Calculated properties

## Al2 Ca1 Li2 Mg1 N4 (space group P21/c)
DFT-r2SCAN results
heat of formation: -1.14 eV atom⁻¹

## F6 Ge2 Ni1 (space group Pa-3)
harmonic phonons (r2SCAN+U, with PBEsol+U's Born charges) results
lowest optical phonon frequency at Γ from r2SCAN+U (negative if imaginary): 53 cm⁻¹
ω_max(Γ) (r2SCAN+U, no LO-TO splitting): 544 cm⁻¹
wavenumber of the softest cell-doubling mode from r²SCAN+U (negative when imaginary): 38 cm⁻¹
r2SCAN+U most negative phonon frequency (0 if no imaginary modes): 0 cm⁻¹
phonon ω_max (r2SCAN+U): 551 cm⁻¹
⟨ω_ph⟩ (r2SCAN+U): 254 cm⁻¹

## B3 F3 N3 Sb1 (space group P21)
r2SCAN+rVV10 results
density: 3.39 g/cm^3
E_compound − E_competing phases: 33 meV/atom
E_coh: 5.66 eV atom⁻¹

## Ag1 In3 Li2 Mg2 S8 (space group P-4)
DFT-r2SCAN results
V/N: 23.2 Å³/atom